When an adsorbed rhodium cluster of 6 atoms on clean distorted cubic TaN(100) (unreacted with the surface) is calculated with DFT (PBEsol) (remark: the same calculation in r2SCAN+rVV10 missed its lab check; rests on an intact structure that is metastable against reacting with the surface; a soft, vacancy-free slab, unlike the real crystal), the energy of the heaped or upright form less the flat-lying form is 0.22 eV. We ran ωB97M-V//ωB97X-D3(BJ) on gaseous Rh(CO)2 (name: dicarbonylrhodium) (remark: spin-contaminated) and found that its contribution of rhodium 4d atomic orbitals to the molecular orbital that loses an electron on vertical ionization is 57 %, its contribution of carbon 2s atomic orbitals to the molecular orbital that loses an electron on vertical ionization is 16 %, its contribution of carbon 2p atomic orbitals to the molecular orbital that loses an electron on vertical ionization is 14 %, its contribution of oxygen 2p atomic orbitals to the molecular orbital that loses an electron on vertical ionization is 6 %, its proportion of the orbital vacated on vertical ionisation lying outside the occupied shells of the free atoms is 6 % and its √⟨r²⟩ of the orbital emptied upon vertical ionization is 1.6 Å. When a surface Hf atom (bonded to 6 O, and to F of the adsorbate; 1.7 Å below the adsorbate-free surface's top heavy atom; Hf-O 1.96 to 2.56 Å, Hf-adsorbate F 2.33 Å) beside reacted NF3 (split into FN (on O) and 2 × F (on Hf)) on (-111)-oriented monoclinic HfO2 after surface hydroxylation (2.3 × 10¹⁴ terminal and 2.3 × 10¹⁴ bridging OH groups/cm²) (coverage 0.76 per nm²) is calculated with HSE06 ΔSCF on r2SCAN+rVV10 geometries (remark: its lab check passed, but had no case like this; its calibration, in a metal, may not carry over; other products may be lower; less sure for a transition metal in a compound), the binding energy E_b of the hafnium 4f7/2 level with respect to the vacuum level of the surface without adsorbates (calibrated to one measured line) is 21.89 eV. When the reaction La-O + NH3 → La-NH2 + H-O of one molecule with one La-O bond in a-LaAlO3 (at one 2.28 Å bond picked for a low transition state, with the attacked La bonded to 6 O, and the leaving O to 3 La at angles of 103° and 114° to the bond, at the transition state) is calculated with r2SCAN+rVV10 (remark: a learned potential made the glass; other bonds change too; the attacked bond doesn't fully break), the imaginary normal-mode frequency with the remainder of the glass matrix immobilized is 672 cm⁻¹, the interatomic distance from the attacked La center to the leaving-group O is 2.43 Å, the interatomic distance from the attacked La center to the N of the reacting molecule is 2.88 Å, the interatomic distance between the reacting molecule's N and the migrating H is 1.42 Å and the distance between the leaving-group oxygen and the transferring hydrogen is 1.15 Å. When perovskite BaTiO3 with 2 Ga for Ti and 1 O vacancy in 8 formula units (lowest arrangement found, stress-free, space group P4mm) is calculated with r2SCAN+rVV10 (remark: not checked against measurements), the effective number of neighbours coordinating titanium is 5.3, the maximum Ti displacement from the ideal position is 0.19 Å, the average length of the bonds to gallium is 1.947 Å, the shortest Ga–ligand distance is 1.842 Å, the effective number of neighbours coordinating gallium is 4.9 and the maximum Ga displacement from the ideal position is 0.25 Å. We ran optB88-vdW//rev-vdW-DF2 on the C2H5 adsorbate on the Co/Si-terminated CoSi2(110) facet (remark: the same calculation in rev-vdW-DF2 missed its lab check) and found that its E_form using CH4 gas and H2 gas as references is 0.70 eV. When the fragmentation of AgCl into silver and chlorine atoms in the vapor phase is calculated with B2GP-PLYP-D3(BJ)//ωB97X-D3(BJ) (remark: not checked against measurements), the bond dissociation energy at 0 K is 3.08 eV. When the electron-induced loss of a singly charged iodine cation from gas-phase SeI4 leaving neutral SeI3 and 2 free electrons is calculated with ωB97M-V//ωB97X-D3(BJ) (remark: not checked against measurements), the 0 K thermochemical limit for the reaction is 10.76 eV. We ran HSE06 hybrid DFT on a Cl_{i} center in monoclinic Al7 In1 N8 in Cm (an ordered alloy) (remark: a lower state may be missing; not converged with the cell's size; a charge may not be stable; this method missed its lab check on levels) and found that its ZPL for capture of a valence-band hole (initial charge state -1) is 3.15 eV, its reorganization energy for hole capture by the q = -1 defect is 0.93 eV, its mean phonon energy E_ph for capture of a hole by the -1 charge state is 66 meV, its lower-bound estimate of the Huang–Rhys parameter S for hole trapping in charge state -1 is 14.2, its classical hole capture barrier (q = -1) is 1.31 eV and its emission peak energy for radiative hole capture in charge state -1 is 2.21 eV. We ran r2SCAN ΔSCF on r2SCAN+rVV10 geometries on a surface Ru atom (bonded to 9 Ru, and to Hf of the adsorbate; level with the adsorbate-free surface's top heavy atom; one of 2 alike) beside reacted HfCp2Cl2 (split into C10H10ClHf (on Ru) and Cl (on Ru)) on bare Ru(0001) (coverage 0.99 per nm²) (remark: its lab check passed, but had no case like this; other products may be lower) and found that its binding energy of the Ru 3d5/2 photoemission line (zero at the Fermi level, calibrated using one measured line) is 279.52 eV, its ΔBE(Ru 3d5/2) vs. the substrate peak is -0.48 eV, its Ru 3d5/2 initial-state shift vs. the substrate line is -0.49 eV and its Ru 3d5/2 core-level shift from the substrate line (final-state part only) is 0.01 eV. When an O vacancy with added H near the interface of amorphous SiO2 on amorphous InGaZnO4 (model 2) (1.8 Å into the amorphous SiO2 from interface 2) is calculated with TASK (remark: one site in one model; shallow levels aren't counted; the passivant doesn't stay bonded at the defect; includes a wider rearrangement of the stack; its depth differs with its charge), the stable charge state q at E_F = E_V (amorphous InGaZnO4) is 3 e and the thermodynamically stable charge state for E_F at the a-InGaZnO4 CBM is 1 e. We ran RPBE//rev-vdW-DF2 on dissociation of adsorbed SiCl2F2 into adsorbed SiClF2 and an adsorbed Cl atom on Si-terminated IrSi(011) (axes b < a < c) (remark: not checked against measurements) and found that its reaction energy for separately adsorbed reactants and products is -1.35 eV. We ran rev-vdW-DF2 on BHF2 adsorbed on Mo(321) (remark: this method missed its lab check) and found that its adsorption energy ΔE_ads (exothermic negative) is -1.19 eV and its formation energy referenced to gas-phase HF, BH3 and H2 is -4.14 eV. We ran r2SCAN-D4//PBE0-D3(BJ) on the gas-phase reaction Al(CH3)2Cp → Al(cyclo[CCHCHCHCH])(CH3) + CH4 (remark: not checked against measurements) and found that its ΔH_rxn at 298 K is 203.7 kJ/mol. We ran r2SCAN-D4//ωB97X-D3(BJ) on the gas-phase dissociative ionization e⁻ + WEtCl5 → WCl5⁺ + C2H5 + 2 e⁻ (remark: not checked against measurements) and found that its 0 K thermochemical limit for the reaction is 9.26 eV. When gaseous IrCl(CO)3 is calculated with PBE0-D3(BJ), the distance from the Ir centre to the nearest C ligand atom is 1.850 Å, the maximum iridium-carbon bond distance, central atom to ligand is 1.928 Å, the bond length between the central Ir atom and the ligand Cl atom is 2.315 Å, the intrinsic atomic orbital charge of the central Ir atom is 0.42 e and the QTAIM charge on the central Ir atom is 0.68 e. We ran PBE0-D3(BJ) on r2SCAN+rVV10 geometries on the reaction Si-O + HF → Si-F + H-O of one molecule with one Si-O bond in amorphous SiOₓ with x = 1.5 (modelled as Si44O66) (at one 1.65 Å bond picked for a low transition state, with the attacked Si bonded to 3 O and 1 Si, and the leaving O to 2 Si at an angle of 136° to the bond) (remark: the glass is a bond-switching model) and found that its computed zone-center band gap of the bare supercell before adding the molecule is 4.65 eV, its computed HOMO–LUMO gap of the reactant-complex cell at Γ is 4.64 eV and its computed E_g (supercell, Γ, product state) is 4.66 eV. We ran one-shot HSE06 on r2SCAN+rVV10 orbitals and geometries on a free-standing (001) film of 5 cation layers cut from polar orthorhombic (Pca21) ZrO2 (polar axis c, bare, faces named by its polarization as cut) (remark: not checked against measurements) and found that its parent bulk phase energy with the monoclinic (P21/c) bulk set to zero is 62.4 meV per cation. We ran LAK on cubic Cu4 In1 Mg1 in F-43m (remark: not checked against measurements) and found that its total Fermi surface area, summed over both spins is 35.8 Å⁻², its Fermi velocity averaged over the Fermi surface is 8.33 ×10⁵ m/s and its density of states at the Fermi level is 0.438 states/(eV atom). We ran ωB97X-D3(BJ) on gaseous MoOClI⁺ (doublet, cation of: chloroiodooxomolybdenum) and found that its Cl Hirshfeld spin population is 0.06 and its I Hirshfeld spin population is 0.04. We ran harmonic transition-state theory on optB88-vdW//rev-vdW-DF2 on the reaction MoH2Cp2* → MoHCp2* + H* on Si-terminated tetragonal MoSi2(112) precovered with 15.7 Si per nm² (1.65 nm² cell) (remark: the same calculation in rev-vdW-DF2 missed its lab check on clean surfaces' barriers; the barrier may be far too high, as the path may not begin at the reactant's lowest pose; the search may have missed a lower arrangement of the layer; the layer is metastable; may be too fast, as any rise to the separated fragments isn't counted) and found that its log10 of the reactive sticking probability at 300 °C is 0.0. When the reaction P(SiH3)3(g) + Cl* → P(SiH3)2* + SiH3Cl(g) (exchange with a surface group; the two bonds swap partners) at a surface Ge atom on Ge(001) surface with a 2×1 surface unit cell and Cl termination (2.56 nm² cell) is calculated with ωB97M-V//r2SCAN+rVV10 with a CCSD(T) cluster correction (remark: not checked against measurements), the energy of adsorption before reaction, with negative values for bound states is -0.48 eV, the energy of reaction between isolated reactants and isolated products is -0.64 eV, the reaction energy to the adsorbed product state, referenced to the separated reactants, before desorption is -0.86 eV and the desorption energy of the gaseous product is 0.22 eV. When the monocation [VO2(H2O)4]⁺ in water solution (distorted octahedral, singlet) is calculated with ωB97M-V/SMD//B3LYP-D4 with no outer waters, the intrinsic atomic orbital (IAO) charge of the V atom is 1.41 e, the average IAO charge per water ligand is 0.17 e, the mean intrinsic atomic orbital (IAO) charge per oxo group is -0.55 e and the partial charge on the most positive H atom from intrinsic atomic orbital analysis is 0.450 e. We ran ωB97X-D3(BJ) on gaseous ZrF3⁻ (singlet, anion of: zirconium trifluoride) and found that its net Hirshfeld charge on the Zr atom is 0.04 e and its Hirshfeld (stockholder) charge of each F atom is -0.35 e. When N on O's site next to N on O's site in alpha-Al2O3 in R-3c (charge +2, spin 1, about C1 symmetry, nucleus: Al with 5 O at 1.83 to 1.98 Å and 1 N at 2.12 Å, 2.9 Å from the atom with the most spin) is calculated with r2SCAN on HSE06 geometries (remark: the isotropic part lacks core polarization), the ²⁷Al isotropic hyperfine coupling constant is 18.9 MHz and the ²⁷Al dipolar hyperfine coupling b (A_∥ = a_iso + 2b) is 3.30 MHz. When a Mn_{Ir}-V_{Ir} pair in fcc iridium in Fm-3m (in the lowest form on its migration path) is calculated with r2SCAN meta-GGA (remark: a rival form or path lies close; the same calculation in PBEsol missed its lab check), the lowest eigenvalue of the elastic dipole tensor (positive for lattice expansion) is -14.2 eV, the middle principal value of the elastic dipole tensor P_ij (positive = expands the crystal) is -14.0 eV and the highest principal component of the elastic dipole tensor, P_max (positive for expansion of the host) is -13.2 eV. We ran optB88-vdW//rev-vdW-DF2 on the reaction Ru(Me-amd)2(CO)2(g) + 6 AlH3(N(CH3)3)(g) → RuAl6(s) + 6 N(CH3)3(g) + 2 CH3CHNCH3(g) + CH3NCH2(g) + 2 CO(g) + 7 H2(g) + NH3(g) (Me-amd: N,N'-dimethylacetamidinate) (remark: this method missed its lab check, putting depositions too far uphill) and found that its electronic reaction energy ΔE_r is 1.47 eV, its reaction free energy at 200 °C with each gas at 1 bar is -6.26 eV, its reaction free energy at 300 °C with each gas at 1 bar is -7.80 eV and its reaction free energy at 400 °C with each gas at 1 bar is -9.33 eV. When a Pca2_1 Hf0.5Zr0.5O2 (111) slab in vacuum (5 cation layers) (polar axis c, Hf and Zr in alternate planes, with 2 × (O replaced by NH) on each face per 45 Å² cell) is calculated with r2SCAN+rVV10 (remark: not checked against measurements; includes the effect of the field from its faces' net charge), the area-normalized excess energy ΔE/2A (average of both faces, relative to the crystal and free NH3 and H2O at 0 K) is 2.349 J m-2, the E_rel w.r.t. bulk monoclinic P21/c, NH3(g) and H2O(g) at 0 K is 704.0 meV per cation and the formation energy per NH replacing one O of the pristine slab, using NH3 and producing H2O (negative if favorable) is 0.972 eV. We ran HSE06 hybrid DFT on a B_{Si}-P_{Si} pair in low quartz (silica) (charge +1, spin 1/2, about C1 symmetry, nucleus: O with 1 B at 1.47 Å and 1 Si at 1.67 Å, with the most spin) and found that its p-orbital spin population in the atom's PAW sphere is 0.406 electrons. When the reaction O-H* + Ru(tmm)(CO)3 → O-Ru(CO)3(tmm·H)* (Ru(tmm)(CO)3 = tricarbonyl(trimethylenemethane)ruthenium) at a full inhibitor layer of (dimethylamino)trimethylsilane (bound by SiMe3(NMe2) + H* → SiC3H9* + C2H7N; 3.9 per nm²), less one molecule per cell, on amorphous Ta2O5 surface with an OH density of 4.7 nm⁻² (1.27 nm² cell) is calculated with optB88-vdW//r2SCAN+rVV10 (remark: not checked against measurements; one patch of a glass that a learned potential made; the slab has a lower form), the energy of the transition state with respect to the separated reactants is 1.21 eV, the activation energy from the adsorbed state is 1.87 eV, the inhibitor-induced shift in transition-state energy (inhibited minus uninhibited surface, each at its best site) is 1.15 eV and the energy change of reaction from isolated reactants to adsorbed products is 0.31 eV. We ran PBEsol ΔSCF on r2SCAN+rVV10 geometries on a C atom (bonded to H, 2 C and Mg; one of 10 alike) of gaseous bis(cyclopentadienyl)magnesium (MgCp2) (isolated molecule) (remark: its lab check passed, but lacked some of these elements) and found that its E_B(C 1s) (E_vac = 0, calibrated to one experimental line) is 290.08 eV and its carbon 1s core-electron binding energy shift (ΔCEBE) from C bonded to 4 H in gaseous CH4 is -0.76 eV. When one N atom replacing one O atom in amorphous In-Ga-Zn oxide (In:Ga:Zn atomic ratio 1:2:1) (mean over sites, Fermi level at the conduction band minimum, against ½N2 and ½O2) is calculated with HSE06 hybrid DFT (remark: a learned potential made the glass; not checked against measurements, and a related check on crystals missed), the E_f (q = +1) is 5.59 eV and the E_f (q = -1) is 3.64 eV.